DFT results

formula & symmetry & system & method & theoretical energy band gap [eV] & experimental value \\
\hline
Xe & P63/mmc & at 3 GPa & sX-LDA & 7.18 & Xe (solid, Fm-3m) at ambient pressure: band gap = 9.33 eV \\